Computed values

| formula | space group | functional | result |
|---|---|---|---|
| InSc4Se6 | Cmcm | r2SCAN | mean Bader basin volume V_Bader of Sc 11.2 Å³; mean Bader basin volume V_Bader of In 24.8 Å³; mean Bader basin volume V_Bader of Se 31.4 Å³ |
| Al4PtIr3Y2 | P-4m2 | r2SCAN | reflectivity (450 nm) 56 %; reflectivity (550 nm) 50 %; reflectivity (633 nm) 52 %; reflectivity (650 nm) 52 % |
| Zr3RuO | Cmcm | r2SCAN | unsigned quadrupole coupling constant (QCC) of O 0.717 MHz; highest-frequency O NQR line 0.215 MHz |
| SnAuAg5 | C2/c | r2SCAN | 5p orbital population per Sn atom (occupied states) 3.1; centroid of the occupied Sn 5p PDOS (E_F = 0) -3.26 eV |